First-principles data

Cr<sub>Al</sub> in AlN (charge -2, spin 5/2, about C3v symmetry, nucleus: Al with 4 N at 1.82 to 1.92 Å, 3.0 Å from the atom with the most spin, mean of 3 alike) was studied in DFT-HSE06, where its e²qQ/h of ²⁷Al equals -6.63 MHz, its EFG asymmetry (V<sub>xx</sub> − V<sub>yy</sub>)/V<sub>zz</sub> equals 0.51, its Voronoi spin population of the atom equals 0.026 electrons, its s contribution to the site's PAW-sphere spin magnetisation equals 0.001 electrons, its p-projected spin magnetization within the atom's PAW sphere equals 0.003 electrons and its integrated d spin density inside the atomic PAW sphere equals 0.004 electrons.
The C<sub>O</sub>-Cu<sub>i</sub> complex in corundum (Al<sub>2</sub>O<sub>3</sub>) (charge 0, spin 1/2, about C1 symmetry, nucleus: Al with 5 O at 1.84 to 2.12 Å, 1 C at 1.93 Å and 1 Cu at 2.21 Å, 2.21 Å from the atom with the most spin) was studied in r²SCAN on HSE06 geometries, where its e²qQ/h of ²⁷Al equals -16.5 MHz and its Voronoi spin population of the atom equals 0.010 electrons.